First-principles data

formula, space group, case, theory, remark, net spin moment [μB per atom]
orthorhombic Al₅NiPt₂Co₂, Amm2, -, DFT-LDA, -, 0.01
Sr2NiO3Cl, P4/nmm, "(100) surface, 3.8 Å film", DFT-LDA, -, 0.17
Al2MnWO8, Cmmm, "(010) surface, 9.7 Å film", HISS, -, 0.25
orthorhombic CrThS₃, Pnma, "(001) slab, slab thickness = 11.7 Å", TM, not the ground state, 0.60
hexagonal InNi₃, P6₃/mmc, -, optB88-vdW, -, 0.11
trigonal CrNbTaBa₃O₉, P3m1, -, HSE, -, 0.13
rhombohedral vanadium(III) chloride (VCl₃), R3̄, "two-dimensional (2D) nanosheet, N = 2 layers", r²SCAN, -, 0.50
ThCr2Si2-type Fe₂HoSi₂, -, "(100) slab, slab thickness = 3.9 Å", GGA-PBEsol, doubtful, 1.27
trigonal FeBaTeO₆, P312, "(112̄0) slab, slab thickness = 7.6 Å", HLE16, -, 0.44
Ti2MoMn3, P4/mmm, "(110) surface, 6.2 Å film", GGA-PBEsol, -, 0.46
cubic ReRb₂Cl₆, Fm3̄m, -, r²SCAN+D3(BJ), not the ground state, 0.33
AuRhFe₂, -, "(100) surface slab, approximately 8 Å in thickness, {110}-oriented with respect to the parent tetragonal axes", vdW-DF-C09, -, 1.70
Mn2Fe3Co2, C2/m, -, GGA-PBEsol, -, 1.72
D03 NiFe₃, -, -, r²SCAN, -, 2.35
orthorhombic FeZnNa₂F₆, Amm2, -, r²SCAN, -, 0.40
rhombohedral CoFeLa₂O₆, R3̄, -, r²SCAN+rVV10, -, 0.50
Zn₂Ni₂NbTi, -, "(101̄0) surface slab, thickness ≈ 15 Å, Co substituted for the outermost Ni", r²SCAN, -, 0.12
Ir2BiO6, P-31m, -, HISS, not the ground state, 0.33
cubic AlNiRh₂, Fm3̄m, "(110) slab, slab thickness = 10.4 Å", GGA-PBEsol, -, 0.37
monoclinic NbCrCa₂O₆, P2₁/c, "(010) slab, slab thickness = 5.5 Å", r²SCAN+rVV10, not the ground state, 0.30
Ni₂Co₅, -, "(001) surface slab, roughly 11 Å in thickness, corresponding to a {210} face of the cubic parent", SOGGA, -, 1.41
RuCo2CuAl4, I4/mmm, "(100) surface, 3.9 Å film", GGA-PBEsol, -, 0.14
triclinic GaMnCuSe₃, P1, -, GGA-PBEsol, -, 0.83
tetragonal lead iron tantalate (Pb₂FeTaO₆), I4/m, -, GGA-PBEsol, not the ground state, 0.50
tetragonal Al₄Mn₂Hf, I4/mmm, -, HSE, -, 0.84
TiIrCo4, F-43m, -, GGA-PBEsol, -, 0.97
hexagonal AlCo₅, P6̄2m, "(101̄0) slab, slab thickness = 14.9 Å", GGA-PBEsol, -, 1.17
Ni₅V, -, "(110) surface slab, ~9 Å thick ({311} of the parent cubic lattice), outermost Ni replaced by Co", r²SCAN, doubtful, 0.34
tetragonal OsO₂Cl₂, I4/mmm, -, rMS-RPBEl, -, 0.13
monoclinic SnVS₄, P2/c, -, r²SCAN+D3(BJ), -, 0.17
hexagonal CoKCl₃, P6₃/mmc, "(101̄0) slab, slab thickness = 5.9 Å", HSE, -, 0.60
cubic caesium hexachloroosmate (Cs₂OsCl₆), Fm3̄m, "(111) slab, slab thickness = 11.7 Å", HSE, -, 0.22